Calculated properties

## [Co(C$_3$H$_2$O$_4$)(H$_2$O)$_4$]+ in water, octahedral, singlet, ligand bound by 2 carboxyl O; ligand, in any protonation state: malonate
ωB97M-V/SMD//B3LYP-D4 with no outer waters results
Wiberg bond order from Co to the ligand's carboxyl O: 0.47
lowest Wiberg bond order from Co to water: 0.28
highest Wiberg bond order from Co to water: 0.34